r2SCAN+rVV10 predicts that AuPuI6 (P-1) has a computed direct band gap of 0.60 eV and a computed Eg^SOC of 0.31 eV. hybrid DFT (HSE06) gives Cs4RbAg3F12 (No. 139) a size of the largest magnetic moment inside any silver atomic sphere of 0.76 μB and a size of the largest magnetic moment inside any fluorine atomic sphere of 0.19 μB.